Computed values

Formula	Space group	System	Functional	Computed band gap [eV]	experimental value
rhombohedral intermetallic CoNiCu2	R3m, No. 160	(11-20) surface plane, 5.0 Å thick layer	DFT (PBEsol)	0.00	-
orthorhombic Cd4ZnS4Te	Imm2, No. 44	-	r2SCAN+rVV10	0.84	-
monoclinic Lu3ScC2F4	Cm, No. 8	-	HSE06 hybrid DFT	1.97	-
monoclinic intermetallic Ag6ZnGa5	C2/m, No. 12	(010) surface plane, 8.7 Å thick layer	GAM	0.00	-
orthorhombic VO2 (vanadium oxide)	Cmcm, No. 63	(110) surface plane, 4.7 Å thick layer	r2SCAN meta-GGA	0.58	bulk VO2 (P21/c): band gap = 0.6 eV
trigonal HfZrCTe	P-3m1, No. 164	(11-20) surface plane, 7.0 Å thick layer	HSE06 hybrid DFT	0.00	-
tetragonal intermetallic IrRh4Al5	P4/mmm, No. 123	(101) surface plane, 11.7 Å thick layer	HSE06 hybrid DFT	0.00	-
Sc3S2	R-3m	-	DFT (PBEsol)	0.00	-
orthorhombic Cd2Zn3S2Se3	Imm2, No. 44	(100) surface plane, 4.0 Å thick layer	HSE06 hybrid DFT	3.01	-
monoclinic intermetallic Ti2Pt3Zn	C2/m, No. 12	(100) surface plane, 8.2 Å thick layer	DFT-LDA	0.00	-
rhombohedral RhPtO2 (rhodium platinum oxide)	R-3m, No. 166	-	r2SCAN meta-GGA	0.00	-
tetragonal intermetallic V2MoAu	P4/mmm, No. 123	(110) surface plane, 4.4 Å thick layer	HSE06 hybrid DFT	0.00	-